Calculated properties

formula	symmetry	case	method	result
ScAl3C3	P63/mmc	+2.25% biaxial strain in the (0001) plane, other dimensions held	PET-OMAD-S (machine-learned potential)	total energy per atom referenced to zero strain 15.99 meV/atom; average in-plane normal stress (+ tensile, − compressive) 9.316 GPa
tetragonal LiCoOsO₄	P4₁22, no. 91	-	PBE+U	a-axis length 6.022 angstrom; lattice constant c 8.477 angstrom